Computed values

BFCl<sub>2</sub> (space group Cmcm, orthorhombic), at a pressure of 3 GPa
functional: optB88-vdW
calculated bandgap: 4.47 eV

tetragonal lead titanium oxide (space group P4mm, tetragonal), +4.5% shear, axes [110] and [001]
functional: DFT-r2SCAN
calculated bandgap: 2.18 eV